{"formula": "Li8ThO6", "sg": "R-3", "xc": "r2SCAN", "mean Li Bader volume [Å³]": 3.1, "mean Th Bader volume [Å³]": 18.0, "mean O Bader volume [Å³]": 18.3}